Task: estimate the a collision-limit estimate on ωB97M(2)//PBE0-D3(BJ) result for the gas-phase reaction Ag(Me-amd) → Ag + Me-amd (Me-amd: N,N'-dimethylacetamidinato) (remark: not checked against measurements).
Answer: log₁₀ of the upper-bound high-pressure-limit rate coefficient in s⁻¹ at 200 °C -5.5, log₁₀ of the upper-bound high-pressure-limit rate coefficient in s⁻¹ at 300 °C -1.7 and log₁₀ of the upper-bound high-pressure-limit rate coefficient in s⁻¹ at 400 °C 0.9

Q: What does PBEsol on rescaled r2SCAN geometries give for an unsupported nanowire of diameter 0.85 nm with its axis along [100], made of TiAl (P4/mmm, tetragonal) (indices of the four-atom cell, 14 atoms per repeat, as Al7Ti7)?
A: The maximum atomic magnetic moment is 1.19 Bohr magnetons, the lowest signed atom-resolved magnetic moment (positive along the largest moment) is -0.72 Bohr magnetons and the net total of the atom-resolved magnetic moments (14-atom cell) is 2.02 Bohr magnetons.

Task: estimate the r2SCAN result for Si substituting for Sc at the coincidence interface of Al3Sc(111) with O-terminated α-quartz SiO2(0001) (substituting for Sc 3.1 Å from the interface plane, one solute atom per 0.87 nm², matched at 3:4 surface cells, rotated by 30°, SiO2 strained by 1.7% and 1.7%) (remark: not checked against measurements; an idealized interface, with no sites tried inside the SiO2; the partner has distorted; a lower structure may exist).
Answer: segregation energy from substitutional solution in the Al₃Sc bulk (negative when the solute is bound) -0.71 eV

Q: What does harmonic transition-state theory on r2SCAN+rVV10//rev-vdW-DF2 give for HCHO* → CH₂* + O* on EtCp-precovered Ru(0001) (1.9 EtCp/nm²) (supercell area of 1.59 nm²) (remark: the same calculation in rev-vdW-DF2 missed its lab check on clean surfaces' barriers)?
A: The log10(k_1/s⁻¹), forward step, T = 200 °C is 4.0, the log10(k_1/s⁻¹), forward step, T = 300 °C is 5.6, the log10(k_1/s⁻¹), forward step, T = 400 °C is 6.8 and the log10 of the reverse reaction rate per site in s⁻¹ at unit coverages and 300 °C is -5.9.

Q: What does optB86b-vdW on r2SCAN geometries give for a neutral tantalum vacancy defect (VTa) in Ta₂N (P-31m, trigonal) (remark: not checked against measurements)?
A: The E_form vs. elemental bulk Ta is 2.67 eV.

Task: estimate the r2SCAN+rVV10//rev-vdW-DF2 result for an adlayer of CH3C on Si-terminated IrSi(011) (axes b < a < c) (1.57 nm² cell) (remark: not checked against measurements).
Answer: mean reaction energy per adsorbate for forming the adlayer from CH₄(g) and H₂(g), at 0.6 nm⁻² 2.35 eV and mean reaction energy per adsorbate for forming the adlayer from CH₄(g) and H₂(g), at 2.5 nm⁻² 2.31 eV

Q: What does rev-vdW-DF2//r2SCAN+rVV10 give for the reaction O-H* + RuCpEt(CO)2 → O-Ru(C5H5)(CO)2* + C2H6 (RuCpEt(CO)2 = dicarbonyl(cyclopentadienyl)(ethyl)ruthenium) on amorphous HfO₂ with 6.7 OH/nm² (surface cell area 1.19 nm²) (remark: r2SCAN+rVV10 missed its lab check on barriers; one patch of a glass that a learned potential made)?
A: The reaction barrier from the adsorbed state is 1.66 eV and the transition-state energy referenced to the reactants at infinite separation is 0.80 eV.

Q: What does PBEsol on rescaled r2SCAN geometries give for fluorine trapped by the silicon vacancy in NiSi (Pnma, orthorhombic) (F coordinated by 3 Ni) (remark: not checked against measurements)?
A: The binding energy E_b between the vacancy and the F interstitial (zero-point vibrations omitted, positive if binding is favourable) is 2.44 eV and the E_b(F–vacancy) for interstitial F (positive = bound, incl. r²SCAN ZPE) is 2.47 eV.

Task: estimate the r2SCAN+rVV10 result for the band of the N-C stretch of CH2 bonded to C and N (mixed with the N-C stretch of CH3 bonded to N; skeletal bend at Hf bonded to three N and Si; the higher in wavenumber of 2 such; 3 modes per cell) at the reacting site after the step Si-H* + Hf(NEtMe)4 → Si-Hf(NEtMe)3* + HNEtMe on dimerized Si(100) slab (2×1 reconstruction, one terminal H per dimer atom) (1.2 nm² surface cell) (remark: the product may have lower forms).
Answer: harmonic vibrational frequency (intensity-weighted average) 1182 cm⁻¹

Q: What does r2SCAN+rVV10 give for a 3-atom In cluster on monolayer WSe2 (lowest form found, unreacted with the surface) (remark: this method missed its lab check)?
A: The energy gain per atom on clustering of isolated adatoms (positive if clustering is favourable) is 0.51 eV, the detachment energy of one atom to an isolated adatom is 0.93 eV and the per-atom atomisation energy of the adsorbed cluster into gas-phase atoms, leaving the clean slab is 1.42 eV.

Q: What does RPBE//rev-vdW-DF2 give for the chlorine adatom layer on (010)-oriented ScSi with Sc/Si surface termination (axes chosen so that c < a < b) (supercell area of 1.16 nm²) (remark: not checked against measurements; the surface itself rearranges; the program warned about an electronic state)?
A: The adsorbate formation energy averaged over the layer, 8.6 nm⁻², with the chemical potential set by Cl₂(g) is -2.36 eV and the adsorbate formation energy averaged over the layer, 10.3 nm⁻², with the chemical potential set by Cl₂(g) is -2.07 eV.

Task: estimate the r2SCAN result for an O atom (bonded to 3 In and 1 Ga; 3.95 Å from the defect) at interstitial H (charge -1; as H on metal; nearest metals In at 1.8 Å, In at 1.9 Å, Ga at 3.1 Å, In at 3.2 Å and In at 3.4 Å) in amorphous indium-gallium oxide (3:1 In:Ga) (remark: not checked against measurements; a learned potential made the glass; usually not the lowest form at this charge; includes a lasting rearrangement of the glass; without the cell's charged background, about 0.2 eV higher per unit of positive charge; with the core hole its sign may differ).
Answer: initial-state O 1s core-level binding energy shift relative to the O average in the defect-free film 0.05 eV and initial-state chemical shift of the O 1s XPS binding energy from the same atom's defect-free value -0.26 eV

Task: estimate the ωB97M-V/C-PCM//B3LYP-D4 result for the aqueous cleavage of the In-O bond of In(OH)2(H2O)-OSi(OH)3 (a cluster model of a silicate of In) by water (hydrolyzed in pure water, 3 more waters included explicitly) (remark: this method missed its lab check; includes the metal's uptake of water; the metal may hold too few waters; forms with a further bridge, which can be much lower, were left out).
Answer: G(reactant complex) − G(separated reactants) at 25 °C -35.3 kJ mol⁻¹, G(TS) − ΣG(isolated reactants) for In–O bond cleavage at 25 °C -5.0 kJ mol⁻¹ and G_rel of the product complex (25 °C, reference: infinitely separated reactants) -18.7 kJ mol⁻¹

Q: What does HSE06 give for Li₂PdIn (F-43m, cubic) (remark: not checked against measurements)?
A: The G/A (ballistic) across (001) is 0.857 ×10¹⁵ S/m², the G/A (ballistic) across (110) is 0.818 ×10¹⁵ S/m², the G/A (ballistic) across (111) is 0.844 ×10¹⁵ S/m² and the orientation-averaged ballistic conductance per unit area is 0.839 ×10¹⁵ S/m².

Q: What does ωB97X-D3(BJ) give for gaseous BeI⁺ (singlet, cation of: beryllium monoiodide)?
A: The stockholder (Hirshfeld) charge on Be is 0.82 e and the stockholder (Hirshfeld) charge on I is 0.18 e.

Task: estimate the a collision-limit estimate on r2SCAN-D4//PBE0-D3(BJ) result for the gas-phase reaction BMe2Cl → BMeCl + Me (remark: not checked against measurements).
Answer: log₁₀ of the upper-bound high-pressure-limit rate coefficient in s⁻¹ at 200 °C -25.8, log₁₀ of the upper-bound high-pressure-limit rate coefficient in s⁻¹ at 300 °C -18.0 and log₁₀ of the upper-bound high-pressure-limit rate coefficient in s⁻¹ at 400 °C -12.5

Q: What does optB88-vdW//rev-vdW-DF2 give for the decomposition step of surface-bound cyclic CH₂CH₂CH₂CH₂CH₂ to cyclic CH₂CH₂CH₂CH₂CH plus adsorbed H on Co/Si-terminated CoSi(100) (remark: not checked against measurements)?
A: The reaction energy with each species adsorbed separately is 0.18 eV.

Q: What does HISS give for Al on Si's site in HfSiO4 (I41/amd) (net spin 2 μB at charge +1 and 1 μB at charge 0) (remark: the same atoms are lower as another defect; such values missed their lab check)?
A: The vertical emission energy for radiative electron capture at charge state +1 is 6.01 eV and the vertical excitation energy from the VBM to the defect level, initial charge state +1 is 2.20 eV.

Task: estimate the HSE06 on r2SCAN geometries result for an In atom (neighbours O at 2.01, 2.13, 2.25, 2.49 and 2.58 Å; nearest metal Ga at 3.13 Å; 2.06 Å from the defect) with the most spin in its sphere at an O vacancy (charge +1; the missing O was bonded to 3 In and 1 Zn; nearest metals In at 2.1 Å, In at 2.3 Å, In at 2.4 Å, Zn at 2.4 Å and Zn at 3.0 Å) in glassy InGaZnO₄ (remark: not checked against measurements; a learned potential made the glass; it may ionize in a larger cell; this method's Ga and In couplings were 30 to 70% too small in two measured radicals; the isotropic part lacks core polarization; this form is never the stable one in HSE06).
Answer: A_iso(¹¹⁵In) 3430 MHz, ¹¹⁵In hyperfine coupling tensor principal component (smallest in magnitude) 3365 MHz, middle eigenvalue of the In-115 hyperfine matrix (ordered by magnitude) 3371 MHz and principal ¹¹⁵In hyperfine coupling constant of greatest magnitude 3553 MHz

Q: What does LC-ωPBE-D3(BJ)/SMD//B3LYP-D4 give for the aqueous cleavage of the B-O bond of B(OH)2-OSi(OH)3 (a cluster model of borosilicate glass) by H2O2 (keeping its O-O bond) (3 further explicit waters, etchant at 1 mol/L, associative path) (remark: this method missed its lab check)?
A: The Gibbs free energy of activation ΔG‡ at 25 °C for the greatest climb from the reactants or any previously reached minimum is 62.4 kJ mol⁻¹ and the decadic logarithm of the Eyring–Polanyi rate per bond in s⁻¹ at 25 °C with etchant at 1 mol dm⁻³ is 1.9.

Task: estimate the r2SCAN+rVV10 result for polar orthorhombic (Pca21) HfO₂ with Ba on 6.25% of the cation sites and compensating vacancies on 3.12% of the O sites ((001) layer biaxially strained by 0%, one Hf₃₀Ba₂O₆₂ quasirandom cell, no configurational averaging) (remark: not checked against measurements).
Answer: mean static k value at fixed strain 21.6, κ along the surface normal of the film (static, fixed strain) 23.2, orientationally averaged ε_∞ 4.69, static relative permittivity ε_r along the long axis a at constant strain 19.9, b-axis static k value at fixed strain 21.7 and ε_33^S (static, polar axis c) 23.2

Task: estimate the rev-vdW-DF2 result for SiCl₄* → SiCl₃* + Cl* on O-precovered, Si-terminated tetragonal MoSi₂(112) (12.1 O/nm²) (supercell area of 1.24 nm²) (remark: this method missed its lab check on clean surfaces' barriers; the surface itself rearranges; the layer rearranges into a lower form than its reference; the layer has a lower arrangement that the search missed; may include a further rebuilding of the surface).
Answer: reverse E_a relative to isolated adsorbed products 1.77 eV

Q: What does LAK on r2SCAN geometries give for an O atom (bonded to 2 In, 1 Ga and 1 Zn at 1.85 to 2.44 Å) in amorphous InGaZnO_x (In/Ga/Zn molar ratio 1/1/2) (defect-free quenched configuration #1) (remark: such values missed their lab check; a learned potential made the glass)?
A: The oxygen-17 quadrupolar coupling C_Q is -2.15 MHz.

Task: estimate the DD-PBE0 on HSE06 geometries result for Fe on Hf's site in HfZrO4 (Pc) (polar orthorhombic phase, Hf and Zr in alternate (001) planes, charge 0, spin 3, about C1 symmetry, nucleus: O with 1 Fe at 2.09 Å, 1 Hf at 2.31 Å and 1 Zr at 2.32 Å, 2.09 Å from the atom with the most spin) (remark: a lower, rearranged state exists).
Answer: isotropic hyperfine interaction with the oxygen-17 nucleus -14.7 MHz, uniaxial hyperfine constant b of the oxygen-17 nucleus (A∥ = a + 2b) -18.9 MHz, quadrupolar coupling constant χ of oxygen-17 -12.9 MHz and local spin population from Voronoi analysis 0.879 electrons